First-principles data

Task: estimate the DFT-r2SCAN result for the Σ3 (11-1)/(-1-15)[1-10] asymmetric tilt grain boundary in fcc Cu (extension normal to the interface at 0 K, in-plane cell vectors frozen, 39-site bicrystal, minimum width 2.5 Å, interfaces 14 Å apart, 450 eV kinetic energy cutoff, strain relative to the solute-free bicrystal length, tensile stress positive) (remark: not fully relaxed).
Answer: axial stress at an applied strain of 15% 9.9 GPa